## hexagonal wurtzite AlN containing indium on 25% of cation sites, arranged as whole columns along [0001], zero stress, Al36In12N48 supercell, homogeneous polarization switching via the layered hexagonal phase
DFT (LDA) results
remark: not checked against measurements
transition-state energy for polarization switching, relative to the initial polar state: 332.9 meV per formula unit
energy difference between the reversed and initial states at fixed dopant positions: -0.2 meV per formula unit
spontaneous polarization Ps (half the switched charge along c): 129.2 μC cm⁻²

## the aqueous cleavage of the Si-O bond of Si(OH)F2-OH by HF with H3O⁺, 3 further explicit waters, etchant at 1 mol/L, its parts already together, associative path
LC-ωPBE-D3(BJ)/SMD//B3LYP-D4 results
remark: this method missed its lab check
ΔGPC relative to isolated reactants (T = 25 °C): 24.9 kJ mol⁻¹

## bare copper(111), reaction [C8H17S]* + Hf(NMe2)4 → NMe2* + [C8H17S]Hf(NMe2)3 (Hf(NMe2)4 = tetrakis(dimethylamido)hafnium) at a full inhibitor layer of 1-octanethiol (bound by OctSH → C8H17S* + ½ H2; 6.1 per nm²), 1.48 nm² surface unit cell
r2SCAN+rVV10 results
remark: not checked against measurements; a surface atom is drawn up, over an unknown barrier; an inhibitor lifts off the surface, over an unknown barrier; from a constrained structure, not a true saddle
ETS − E(separated reactants): 3.77 eV
activation barrier relative to the adsorbed state: 4.26 eV

## AlN (P63mc), ordered alloy with Cd on 1 of 8 Al sites, wurtzite structure, neutral Al7CdN8 cell of symmetry P3m1, in shear on (10-10) along [-12-10], other stresses relaxed
DFT-r2SCAN results
Cauchy shear stress τ under 1.4% shear deformation: 1.11 GPa
Cauchy shear stress τ under 3.5% shear deformation: 2.91 GPa
Cauchy shear stress τ under 7% shear deformation: 6.08 GPa
Cauchy shear stress τ under 10.5% shear deformation: 9.19 GPa
Cauchy shear stress τ under 14% shear deformation: 12.0 GPa
Cauchy shear stress τ under 17.5% shear deformation: 14.2 GPa

## Au adatom on a free-standing GaSe monolayer containing a single top-layer Se vacancy, relaxed adsorption configuration, approached from below
r2SCAN+rVV10 results
Bader charge on the Au atom: -0.10 e
Hirshfeld-partitioned spin magnetization on Au: 0.55 μ_B
total spin moment of the cell: 1 μ_B
closest Au–Se distance: 2.79 angstrom

## amorphous phase of InGaZnO4 (3 K/ps quench), Ga atom (bonded to 5 O at 1.84 to 2.29 Å), defect-free, melt-quenched sample 4
HSE06 on r2SCAN geometries results
remark: such values missed their lab check; a learned potential made the glass
⁷¹Ga quadrupolar coupling constant C_Q: 17.8 MHz

## gaseous Pt(MeCp)Me⁺, doublet, cation of: methyl(methylcyclopentadienyl)platinum
ωB97X-D3(BJ) results
ZPE: 4.022 eV

## orthorhombic Pca2_1 Hf0.5Zr0.5O2 with Gd and Ce on 6.25% and 3.12% of the cation sites and compensating V_O on 1.56% of the O sites, stress-free boundary conditions, one quasirandom Zr15Hf14Gd2CeO63 simulation cell, whole-cell polarization switching that swaps polar and spacer layers
r2SCAN+rVV10 results
remark: not checked against measurements
transition-state energy for polarization switching, relative to the initial polar state: 45.0 meV per formula unit
energy difference between the reversed and initial states at fixed dopant positions: 22.9 meV per formula unit
spontaneous polarization Ps (half the switched charge along c): 45.9 μC cm⁻²

## the reaction H2O* → OH* + H* on Co(0001)
harmonic transition-state theory on optB88-vdW//rev-vdW-DF2 results
remark: the same calculation in rev-vdW-DF2 missed its lab check on barriers
200 °C forward rate constant, log10(k/s⁻¹): 4.3
300 °C forward rate constant, log10(k/s⁻¹): 5.7
400 °C forward rate constant, log10(k/s⁻¹): 6.7
log10 of the reverse rate coefficient in s⁻¹ per surface site at 300 °C, for unit coverages of the reacting species: 0.5
log10 of the reactive uptake coefficient per gas-surface collision at T = 300 °C: -5.6

## the gas-phase reaction SeHI → SeH + I
ωB97M-V//PBE0-D3(BJ) results
remark: spin-orbit coupling is treated only roughly
enthalpy of bond dissociation at 298 K: 154.7 kJ mol⁻¹
ΔGr at 298 K and 1 bar: 124 kJ mol⁻¹
ΔGr at 500 K and 1 bar: 103 kJ mol⁻¹
ΔGr at 700 K and 1 bar: 82 kJ mol⁻¹

## OH-terminated amorphous SiO2 (4.1 OH nm⁻²), band of the O-H stretch of OH bonded to Si (2 modes per cell) at the reacting site before the step O-H* + SiHCl3 → O-SiHCl2* + HCl, 1.5 nm² supercell
r2SCAN+rVV10 results
remark: such values missed their lab check in r2SCAN+rVV10; one small patch, and a learned potential made the glass
harmonic frequency ω of the band's lowest-frequency mode: 3831 cm⁻¹
ν̃_harm of the band's highest-wavenumber component: 3861 cm⁻¹
harmonic frequency (E ⊥ surface): 3859 cm⁻¹
infrared absorption wavenumber (harmonic approx., in-plane field): 3835 cm⁻¹

## pair of neutral K and Ag atoms in vacuum, lowest-energy state found, with respect to the isolated atoms
scalar-relativistic r2SCAN results
remark: not checked against measurements
pair interaction energy at an interatomic distance of 0.25 Å: 9337.4 eV
pair interaction energy at an interatomic distance of 0.3 Å: 6235.0 eV
pair interaction energy at an interatomic distance of 0.35 Å: 4232.8 eV
pair interaction energy at an interatomic distance of 0.4 Å: 2957.8 eV
pair interaction energy at an interatomic distance of 0.45 Å: 2137.4 eV
pair interaction energy at an interatomic distance of 0.5 Å: 1585.2 eV

## a-Ta2O5 with a surface OH coverage of 4.7 per nm², HfCl4 adsorbed on a full inhibitor layer of butylphosphonic acid (bound by BuPO3H2 + OH* → PC4H10O3* + H2O; 4.7 per nm²), less one molecule per cell,, 1.27 nm² surface unit cell
r2SCAN+rVV10 results
remark: not checked against measurements; includes a rearrangement of the surface; one patch of a glass that a learned potential made; the reference layer relaxed to a lower form; the slab has a lower form
non-dissociative adsorption energy (negative if bound): -1.67 eV

## SiC (P63mc, No. 186), Ti_Si at the Si core of the vacancy-type Frank partial dislocation, 4H polytype, b = 1/4[0001], ξ along ⟨11-20⟩, faulted (0001) plane, lowest-energy core among those searched, 12.3 Å line length per defect
DFT-r2SCAN results
nearest-neighbor distance of Ti at the dislocation core, charge state 0: 1.98 angstrom
Löwdin atomic charge of Ti at the dislocation core (defect charge state 0): 1.09 e
distance of the lowest-energy site from the dislocation core centre, charge state 0: 1.6 angstrom
ΔV/V (Voronoi) of its most favorable site in the clean core (q = 0): 11.2 %

## reactant complex of the gas-phase oxidative addition MoCp(CO)(NO) + CH3OH → MoH(CH3O)Cp(CO)(NO), singlet spin state
ωB97X-D3(BJ) (ωB97X-V for some structures) results
S − ΣS(free reactants) at 298 K, 1 bar: -163.9 J/(mol K)

## aqueous cleavage of the Zn-O bond of Zn(OH)(H2O)2-OIn(OH)2(H2O) (a cluster model of an oxide of In, Ga, Zn or Sn, such as IGZO or ITO) by H2O2 (keeping its O-O bond), with 3 extra explicit water molecules and 1 M etchant, route where the new group first attaches to the metal
ωB97M-V/SMD//B3LYP-D4 results
remark: this method missed its lab check; includes the metal's uptake of water; the metal may hold too few waters; forms with a further bridge, which can be much lower, were left out
electronic energy of the pre-reaction complex with respect to the separated reactants: -77.7 kJ mol⁻¹
electronic energy of the first transition state (Zn–O bond formation with 2 hydrogen transfers) with respect to the isolated reactants: -40.0 kJ mol⁻¹
electronic energy, with respect to the isolated reactants, of the intermediate with the bond unbroken and a new group other than H2O bound to the metal centre: -76.7 kJ mol⁻¹
ΔE(TS2, Zn–O cleavage) relative to separated reactants: -43.6 kJ mol⁻¹
electronic energy of the post-reaction complex with respect to the separated reactants: -59.4 kJ mol⁻¹

## theta-Al2O3, point defect Si_Al, lowest formation energy configuration for each q
DFT-HSE06 results
remark: not checked against measurements
min eig(Pij), elastic dipole tensor, q = +1, EF − E_VBM = 0 (positive for expansion): -4.6 eV
intermediate principal value of the force dipole tensor (elastic dipole, positive for dilation of the crystal) in the +1 charge state, EF at the valence band top: -2.4 eV
P_max(q = +1, EF = E_VBM), largest eigenvalue of the elastic dipole tensor (positive = expansion): -0.3 eV

## amorphous Si3N4 with 4.3 NH2 and 4.3 NH per nm², surface N atom (bonded to 2 H and Si, and to Ti of the adsorbate; donating 2 H bonds to N; 0.8 Å below the adsorbate-free surface's top heavy atom) beside intact adsorbed Ti(NMe2)4, coverage 0.86 per nm²
r2SCAN on r2SCAN+rVV10 geometries results
remark: one small patch, and a learned potential made the glass; the surface is metastable, as it has a lower form; partly dissociated, with a bond stretched by over 18%; a bond of the surface opens
initial-state Bader charge of N (no core hole): -1.74 e
Bader charge on N in the core-hole state, including the charge of the hole: -1.49 e

## HfZrO4 (P21, No. 4), point defect Cu_i, atomically ordered alloy
DFT-r2SCAN results
remark: the spin is unsure; a lower state may be missing
number of unpaired spins in charge state +3: 0.0
number of unpaired spins in charge state +2: 1
number of unpaired spins in charge state +1: 0.0
number of unpaired spins in charge state -1: 0.0
local magnetic moment on the Cu atom in charge state +2, within its PAW sphere: 0.54 μ_B

## cubic In2O3, V_O–Si_In pair, charge +3, on the In site with 6 O at 2.13 to 2.23 Å, atom: Si with 4 O at 1.66 to 1.69 Å, part of the defect
HSE06 ΔSCF on r2SCAN geometries results
remark: such values missed their lab check; the frozen core may make Si's shifts 10 to 20% too large
Si 2p binding energy minus that of silicon substituting for indium in charge state +1: 0.14 eV

## aqueous conversion of [Co(SO3)(H2O)5] (octahedral, quartet, ligand bound by 1 O) to [Co(SO3)(H2O)4] (octahedral, quartet, ligand bound by 2 O), balanced by liquid water; ligand, in any protonation state: sulfite
LC-ωPBE-D3(BJ)/SMD//B3LYP-D4 with no outer waters results
remark: not checked against measurements
ΔG° at 25 °C: -1.0 kJ mol⁻¹

## gas-phase ion-pair formation e⁻ + SnMe(CF3) → Sn(CF3)⁺ + CH3⁻ + e⁻
CCSD(T)//ωB97X-D3(BJ) results
remark: not checked against measurements
minimum energy thermochemically required for the reaction at 0 K: 10.10 eV

## CHCCH + O → CHCC + OH reaction with all species adsorbed on Mo(111)
rev-vdW-DF2 results
remark: not checked against measurements
ΔE_rxn (species adsorbed separately): 0.37 eV

## TiN(111), with a full layer of O in the places of the next N, and H on one O in three, carrying the product of Mo(CO)6 → Mo(CO)5* + CO, reaction Mo(CO)5* + H2 → Mo(CO)5(H2) (which leaves the surface), 0.93 nm² surface unit cell
RPBE//r2SCAN+rVV10 results
remark: not checked against measurements; a structure isn't fully relaxed; the precursor's own reaction is doubtful
reaction energy including product desorption, relative to the separated reactants: -0.54 eV
desorption energy E_des of the gas-phase product: -0.22 eV